At the r2SCAN+rVV10 level, Rb₃La₂NpSe₆ in C2/m shows a m_e*[010] of 0.52 mₑ, an electron mass parallel to the a-axis of 0.53 mₑ and an out-of-plane (⊥ ab) electron effective mass m* of 0.72 mₑ. At the DFT-r2SCAN level, Sr2YAg5S6 in C2/m shows a m_e*[010] of 0.35 mₑ, a m_e* at 5° from [101̄] of 0.40 mₑ and a m_e* at 16° from [101] of 1.2 mₑ. According to DFT-r2SCAN, Gd(IO3)3 in P21/c has an effective mass of electrons at an angle of 11° to the crystallographic a axis of 1.7 mₑ, a m_e*[010] of 3.3 mₑ and an electron effective mass m_e* at 11° from the (001) normal of 4.3 mₑ. At the r2SCAN+rVV10 level, K₂BeSnCl₆ in R3 shows a m_e* (∥ ab) of 2.0 mₑ and a m_e* along c of 1.1 mₑ. At the r2SCAN+rVV10 level, CsKTl₂Cl₈ in I4̄ shows a m_e* (∥ ab) of 0.81 mₑ and a m_e* along c of 0.97 mₑ. According to DFT-r2SCAN, LiAcOTe in P4/nmm has a m_e* (∥ ab) of 0.31 mₑ and a m_e* along c of 0.83 mₑ. At the DFT-r2SCAN level, MgPdF₆ in P3̄1c shows a m_e* (∥ ab) of 5.0 mₑ and a m_e* along c of 2.4 mₑ. According to DFT-r2SCAN, ZnIn₂TiO₆ in R3 has a m_e* (∥ ab) of 0.34 mₑ and a m_e* along c of 0.67 mₑ. According to r2SCAN+rVV10, C₁₀H₁₀AgBF₄N₄S in P2₁2₁2 has an electron mass parallel to the a-axis of 2.4 mₑ and a m_e*[010] of 21 mₑ. According to DFT-r2SCAN, CoSc7Cl12 in R-3 has a m_e* (∥ ab) of 35 mₑ and a m_e* along c of 12 mₑ. According to r2SCAN+rVV10, Cu₂BeGeTe₄ in I4̄ has a m_e* (∥ ab) of 0.22 mₑ and a m_e* along c of 0.21 mₑ. According to DFT-r2SCAN, CaTi(PO₄)₂ in P3̄m1 has a m_e* (∥ ab) of 0.99 mₑ and a m_e* along c of 4.9 mₑ.